First-principles data

DFT (r2SCAN) run on Si: silicon with 1 As and 1 C added, and 3 Si removed, structure 393458 finished: energy relative to the starting structure = -0.83 eV
PBEsol run on HfO2: polar orthorhombic HfO2 with 1 O, 1 Si, 1 Y and 1 H added, and 2 Hf removed, in charge state −2, structure 00f594 finished: energy relative to the starting structure = -0.65 eV
DFT (r2SCAN) run on SiC: 4H-SiC with 1 C and 2 N added, structure 39c874 finished: energy relative to the starting structure = -2.14 eV
DFT (r2SCAN) run on Ge: germanium with 2 O added and 1 Ge removed, in charge state −2, structure 58caa9 finished: energy relative to the starting structure = -0.43 eV
PBEsol run on GaN: the GaN(10−10) surface with 2 Cl and 1 H added, structure cf9947 finished: energy relative to the starting structure = -0.54 eV
DFT (r2SCAN) run on ZrO2: monoclinic ZrO2 with 2 O, 1 Si and 1 H added, and 1 Zr removed, in charge state −1, structure 38af7c finished: energy relative to the starting structure = -0.08 eV